First-principles data

| formula | case | theory | remark | result |
|---|---|---|---|---|
| isolated neutral Cd–Hf diatomic system | lowest electronic state found, relative to the separate atoms | scalar-relativistic MP2 | not checked against measurements; lacks spin-orbit coupling, which matters here | E_int at R = 1.8 Å 9.909 eV; E_int at R = 2 Å 4.559 eV; E_int at R = 2.2 Å 2.190 eV; E_int at R = 2.4 Å 0.660 eV; E_int at R = 2.6 Å 0.129 eV; E_int at R = 2.8 Å -0.072 eV |
| isolated neutral Br–Sn diatomic system | lowest electronic state found, relative to the separate atoms | scalar-relativistic PBE0 | not checked against measurements | E_int at R = 1.3 Å 57.51 eV; E_int at R = 1.4 Å 37.96 eV; E_int at R = 1.5 Å 24.53 eV; E_int at R = 1.6 Å 15.23 eV; E_int at R = 1.8 Å 4.389 eV; E_int at R = 2 Å -0.613 eV |
| isolated neutral Li–Li diatomic system | lowest electronic state found, relative to the separate atoms | scalar-relativistic PBE0 | not checked against measurements | E_int at R = 0.6 Å 29.18 eV; E_int at R = 0.7 Å 18.41 eV; E_int at R = 0.8 Å 12.23 eV; E_int at R = 0.9 Å 8.600 eV; E_int at R = 1 Å 6.380 eV; E_int at R = 1.1 Å 4.948 eV |
| isolated neutral Zr–Hg diatomic system | lowest electronic state found, relative to the separate atoms | scalar-relativistic CCSD(T) | not checked against measurements | E_int at R = 1.5 Å 34.86 eV; E_int at R = 1.6 Å 24.04 eV; E_int at R = 1.8 Å 11.52 eV; E_int at R = 2 Å 5.446 eV; E_int at R = 2.2 Å 2.468 eV; E_int at R = 2.4 Å 1.064 eV |